mixed H/F-terminated Ge(111), made from the one-H-per-top-Ge-atom surface by replacing 2.4 H per nm² with F, surface area of 1.25 nm² per cell
functional: r2SCAN+rVV10
remark: from a provisional projection
mean ICOHP of the intact back bonds to Ge before the modification (surface Ge bonded to 1 F of the added atoms): -5.29 eV
mean ICOHP of the intact back bonds to Ge after the modification (surface Ge bonded to 1 F of the added atoms): -5.38 eV